First-principles data

compound	symmetry	case	method	remark	result
GaAs	F-43m	Be on Ga's site at the antiphase boundary on (110), after sliding sideways from the ideal structure, charge -1, relative to its site in the bulk	HSE06 on r2SCAN geometries (VASP)	not checked against measurements	E_seg (0.9 Å from the fault midplane, coordinated by 1 Ga + 3 As) 0.277 eV; segregation energy at a site with 4 arsenic neighbours, 3.0 Å from the fault centre 0.008 eV; segregation energy at a site with 4 arsenic neighbours, 5.0 Å from the fault centre -0.006 eV
Pt	Fm-3m, #225	under uniaxial tension along [110], all other stress components relaxed	DFT (r2SCAN)	a lower, probably false magnetic state was set aside; sensitive to the electronic smearing	true stress σ at a tensile strain of 5% 1.45 GPa
random zinc-blende In0.5Ga0.5P alloy	-	-	DFT (r2SCAN)	-	lattice parameter (a) 5.678 Å; average Ga-P bond length 2.386 Å; average In-P bond length 2.537 Å
AlN(0001) with H2O on one quarter of the topmost Al atoms and OH on all the others	-	band of the O-H stretch of weakly hydrogen-bonded OH bonded to Al (the lower in wavenumber of 2 such; 5 modes per cell), in-plane cell area of 1.0 nm²	DFT-PBEsol	the slab has an unscreened polarization field	average length of the bonds undergoing the stretching vibration 0.981 Å
freestanding ZrO2 membrane with (111) faces and 4 cation layers, derived from the polar oIII polymorph (Pca2_1)	-	polar axis along c, 1×2 supercell, 1 O²⁻ transferred from the negative to the positive surface per 92 Å²	r2SCAN+rVV10	not checked against measurements	mean nearest-neighbor cation–anion distance in cation layer 1 from the polarization's positive face 2.109 Å; mean nearest-neighbor cation–anion distance in cation layer 2 from the polarization's positive face 2.150 Å; mean nearest-neighbor cation–anion distance in cation layer 3 from the polarization's positive face 2.148 Å; mean nearest-neighbor cation–anion distance in cation layer 4 from the polarization's positive face 2.113 Å
Ag solute at the Cu(111)∥bcc-Ta(110) CSL interface	-	0.78 nm² of interface per solute atom, supercell with 14:10 surface cells, rotation angle 10.2°, in-plane strains in Ta of 3.1% and -2.7%	DFT (r2SCAN)	not checked against measurements; an idealized interface, with no sites tried inside the Ta	segregation energy at the most stable site, relative to a substitutional site in bulk Cu (negative = favorable segregation) -0.17 eV
LiTaO3	R3c, #161	LiNbO3 structure, under uniaxial tensile stress along [10-10]	DFT (r2SCAN)	-	stiffness of the softest long-wavelength acoustic mode at a tensile strain of 8.8% 32.1 GPa
zincblende CdS	F-43m, #216	interstitial O atom (O_i), chemical potentials referenced to the elemental phases	r2SCAN with HSE06 band edges	a lower state may be missing; not checked against measurements	midgap formation energy 0.21 eV; equilibrium charge state for a mid-gap Fermi level 0.00 e
Si3N4	P63/m, #176	isostructural with β-Si3N4, under isotropic in-plane tensile strain parallel to (10-10), unconstrained in the perpendicular direction	DFT (r2SCAN)	-	mean in-plane true stress σ∥ (biaxial ε = 12%) 42.2 GPa; mean in-plane true stress σ∥ (biaxial ε = 13%) 44.0 GPa; mean in-plane true stress σ∥ (biaxial ε = 13.5%) 44.4 GPa
TS2 of Si-N scission by HF(aq) (silicon nitride modeled as the cluster Si(NHSiH3)2(NH2)-NHSiH3)	-	3 further explicit waters, etchant at 1 mol/L, associative path; at this point: 2 H transfers	B3LYP-D4/C-PCM	-	interatomic distance r(Si-N) for the bond to the departing group 1.887 Å; imaginary-mode frequency νi (magnitude) 1040 cm-1
otherwise H-saturated Si(110) surface	-	gain peak (mostly the Si-H stretch of SiH bonded to Ge and two Si) in the infrared difference spectrum (after less before, reacting groups only, field normal to the surface, 20 cm-1 line width) of the step GeH3* → GeH* + H2(g) (at two bonded surface atoms (Ge-GeH3 and Ge-H)), in-plane cell area of 1.3 nm²	r2SCAN+rVV10	not checked against measurements; this method's intensities are noisy on Si and Ge, and weak ones by twofold or more; the product may have lower forms	infrared intensity per cell of a single line as high as the gain peak 4.5 km/mol
bare Cu(100)	-	ordered monolayer of the thiol C12H23F3S (R-SH → RS* + ½ H2, R = 12,12,12-trifluorododecyl), 4.51 molecules per nm², 2 per cell	rev-vdW-DF2	this kind of calculation missed its lab check; without the metal adatoms that real thiolates bind; such tilts were far too large	mean chain tilt from the substrate normal 35 degrees